DFT results

Formula & Case & Theory & Remark & Binding energy E$_b$ of the oxygen 1s level with respect to the vacuum level of the surface without adsorbates (calibrated to one measured line) [eV] & O 1s CLS relative to the substrate component [eV] \\
\hline
OH-terminated α-cristobalite SiO$_2$(101) bearing 4.9 single Si–OH groups per square nanometer & O atom (in C3H8O3V; bonded to V; accepting an H bond from O) of the adsorbed product of the step O-VO(OiPr)2* + H2O → O-VO(OH)(OiPr)* + iPrOH (earlier: VO(OiPr)3 binds at O-H and loses OiPr as iPrOH), coverage 0.61 per nm² & HSE06 ΔSCF on r²SCAN+rVV10 geometries & its lab check passed, but had no case like this; the product may have lower forms & 537.04 & -0.92 \\
monoclinic HfO$_2$(001) hydroxylated to 7.6 bridged OH groups/nm² & O atom (bonded to C; accepting an H bond from O) of intact adsorbed CO2, coverage 0.95 per nm² & HSE06 ΔSCF on r²SCAN+rVV10 geometries & its lab check passed, but had no case like this; a bond of the surface opens & 536.28 & 0.97 \\